r2SCAN with HSE06's shift gives melt-quenched amorphous Ti0.38Al0.3Si0.17Nb0.15O1.925 (remark: a learned potential made the glass) a calculated Tauc gap of 4.30 eV and a refractive index at 633 nm of 2.009. r2SCAN with HSE06's shift gives amorphous B–P–Ca–O (21.6 at.% B, 9.1 at.% P, 7.2 at.% Ca and 62.2 at.% O) (remark: a learned potential made the glass) a calculated Tauc gap of 7.50 eV and a refractive index at 633 nm of 1.560. r2SCAN with HSE06's shift predicts that amorphous In81W19 oxide (remark: a learned potential made the glass) has a calculated Tauc gap of 3.20 eV and a refractive index at 633 nm of 2.104. r2SCAN with HSE06's shift gives melt-quenched amorphous SiZrOxNy (Si:Zr = 88:12, O:N = 26:74) (remark: a learned potential made the glass) a calculated Tauc gap of 3.47 eV and a refractive index at 633 nm of 2.031. r2SCAN with HSE06's shift gives amorphous Al48Hf33Ti19 oxide (remark: a learned potential made the glass) a calculated Tauc gap of 4.42 eV and a refractive index at 633 nm of 1.962. r2SCAN with HSE06's shift predicts that melt-quenched amorphous Bi0.55Te0.45O1.725 (remark: a learned potential made the glass) has a calculated Tauc gap of 3.44 eV and a refractive index at 633 nm of 2.289. r2SCAN with HSE06's shift predicts that melt-quenched amorphous Sn0.6Mg0.24Ge0.16O1.76 (remark: a learned potential made the glass) has a calculated Tauc gap of 2.71 eV and a refractive index at 633 nm of 1.960. r2SCAN with HSE06's shift gives amorphous Si53Y25Ti22 oxide (remark: a learned potential made the glass) a calculated Tauc gap of 4.64 eV and a refractive index at 633 nm of 1.788. r2SCAN with HSE06's shift gives melt-quenched amorphous Si0.7Zn0.3O1.7 (remark: a learned potential made the glass) a calculated Tauc gap of 4.72 eV and a refractive index at 633 nm of 1.556. r2SCAN with HSE06's shift predicts that melt-quenched amorphous SiBOxNy (Si:B = 89:11, O:N = 55:45) (remark: a learned potential made the glass) has a calculated Tauc gap of 5.15 eV and a refractive index at 633 nm of 1.741. r2SCAN with HSE06's shift gives melt-quenched amorphous Al0.67Hf0.18Zr0.15O1.665 (remark: a learned potential made the glass) a calculated Tauc gap of 5.70 eV and a refractive index at 633 nm of 1.852. r2SCAN with HSE06's shift predicts that amorphous La87Al13 oxide (remark: a learned potential made the glass) has a calculated Tauc gap of 5.11 eV and a refractive index at 633 nm of 2.044. r2SCAN with HSE06's shift predicts that melt-quenched amorphous Si0.72Na0.21Zr0.07O1.685 (remark: a learned potential made the glass) has a calculated Tauc gap of 6.15 eV and a refractive index at 633 nm of 1.541. r2SCAN with HSE06's shift predicts that melt-quenched amorphous SiBOxNy (Si:B = 77:23, O:N = 45:55) (remark: a learned potential made the glass) has a calculated Tauc gap of 5.01 eV and a refractive index at 633 nm of 1.766. r2SCAN with HSE06's shift gives amorphous B42Al28Si22P8 oxide (remark: a learned potential made the glass) a calculated Tauc gap of 7.16 eV and a refractive index at 633 nm of 1.488. r2SCAN with HSE06's shift gives amorphous Si32Sb30Te38 (remark: a learned potential made the glass; this method failed a lab check: Tauc gap, between like materials) a calculated Tauc gap of 0.648 eV.